First-principles data

Crystal  Case  Theory  Remark  Result
bond scission of adsorbed AlF2 that gives AlF* and F* on molybdenum (111)  -  optB88-vdW//rev-vdW-DF2  this method puts whole depositions too far uphill  ΔE_rxn (species adsorbed separately) 0.41 eV
wurtzite AlN alloyed with Ca and Ge at 8.33% and 8.33% of the cation sites, respectively  stress-free, one quasi-random Al40Ca4Ge4N48 cell, uniform polarization reversal through the layered hexagonal structure  r²SCAN+rVV10  -  transition-state volume per cation 20.63 Å^3; (c/a)_TS 1.280; theoretical E_gap (at the transition state) 2.66 eV
c-[CH(O)CH2CH2CHCHCH2CH2CH]* + O* → c-[CCH2CH2CH(O)CHCH2CH2CH]* + OH* on Rh(111)  -  harmonic transition-state theory on rev-vdW-DF2  this method missed its lab check on barriers  base-10 logarithm of the per-site forward rate constant in s⁻¹ at 200 °C and unit coverages 3.7; base-10 logarithm of the per-site forward rate constant in s⁻¹ at 300 °C and unit coverages 5.4; base-10 logarithm of the per-site forward rate constant in s⁻¹ at 400 °C and unit coverages 6.6; log10 of the reverse rate coefficient in s⁻¹ per surface site at 300 °C, for unit coverages of the reacting species 2.9
isolated Cu adatom on Cu(100) with in-surface Mg at a concentration of 1/4 ML  -  transition-state theory on PBEsol with r²SCAN+rVV10's prefactor  not checked against measurements; the adatom is metastable, as it's lower once it enters or rearranges the surface; the added element's arrangement is assumed  per-path rate constant for hopping in the lowest-barrier direction at 25 °C 630 s⁻¹; per-path rate constant for hopping in the lowest-barrier direction at 100 °C 68000 s⁻¹; per-path rate constant for hopping in the lowest-barrier direction at 250 °C 1.4e+07 s⁻¹; per-path rate constant for hopping in the lowest-barrier direction at 400 °C 2.7e+08 s⁻¹
reaction SiH2Cl* → SiHCl* + H* on Si-terminated ZrSi2(021) (axes c < a < b)  -  harmonic transition-state theory on rev-vdW-DF2  this method missed its lab check on barriers  log10(k1/s⁻¹), forward step, T = 200 °C 8.7; log10(k1/s⁻¹), forward step, T = 300 °C 9.4; log10(k1/s⁻¹), forward step, T = 400 °C 9.9; log10 of the reverse rate coefficient in s⁻¹ per surface site at 300 °C, for unit coverages of the reacting species 6.6
the reaction NbI5* + H* → NbI4* + HI* on Si-terminated NbSi2(10-12)  -  r²SCAN+rVV10//rev-vdW-DF2  this method puts whole depositions too far uphill; the surface itself rearranges  ΔE_rxn (species adsorbed separately) 0.08 eV
cubic AlAs  arsenic-site nitrogen (N_As), neutral, 1e20 defects/cm³  HSE06 (partly with r²SCAN force constants) + T-matrix and Boltzmann transport  the same calculation in r2SCAN missed its lab check  κL (300 K, boundary MFP 20 nm) 6.84 W m⁻¹ K⁻¹; κL (300 K, boundary MFP 100 nm) 15.0 W m⁻¹ K⁻¹; κL (300 K, boundary MFP 1000 nm) 30.9 W m⁻¹ K⁻¹
HfO2 + 6.25 at.% In + 6.25 at.% Nb (cation basis), orthorhombic Pbca, antipolar  stress-free, one quasi-random Hf28In2Nb2O64 cell  DFT-PBEsol  not checked against measurements  relative energy (polar Pca2_1 phase = 0) -13.5 meV per formula unit
gas-phase ion-pair formation e⁻ + Mo(NtBu)(NMe2) → Mo(NMe2)⁻ + NtBu⁺ (rearranged) + e⁻  -  PBE0-D3(BJ)//ωB97X-D3(BJ)  not checked against measurements  0 K thermochemical limit for the reaction 10.07 eV
methylated a-SiO2 (SiOCH model) with 2.8 Si-CH3 and 1.4 OH per nm²  reaction O-H* + Ru(tmm)(CO)3 → O-Ru(CO)3(tmm·H)* (Ru(tmm)(CO)3 = tricarbonyl(trimethylenemethane)ruthenium) at a full inhibitor layer of butyltrihydroxysilane (bound by Si(nBu)(OH)3 → SiC4H11O3* + H*; 2.8 per nm²), less one molecule per cell,, 1.45 nm² cell  ωB97M-V//r²SCAN+rVV10  not checked against measurements; a higher saddle may lie on the way; a surface atom is drawn up, over an unknown barrier; an unconfirmed saddle; one patch of a glass that a learned potential made; the slab may have a lower form  transition-state energy referenced to the reactants at infinite separation 1.09 eV; ΔE‡ (from the adsorbed state) 1.95 eV; TS energy on the inhibited surface relative to that on the uninhibited surface, each at its best site 0.46 eV
initial adduct of MoCl5 with SiH(OSiH3)3 in their gas-phase reaction to form Mo(Si(OSiH3)3)Cl4 and HCl  doublet; second reactant: a molecular model of a hydride; surface modeled: silica  ωB97M-V//ωB97X-D3(BJ)  not checked against measurements  enthalpy at 298 K with respect to the infinitely separated reactants -43.4 kJ mol⁻¹
gas-phase ion-pair formation e⁻ + RhMeF2 → RhMeF⁺ + F⁻ + e⁻  -  ωB97M-V//ωB97X-D3(BJ)  not checked against measurements  0 K thermochemical limit for the reaction 9.56 eV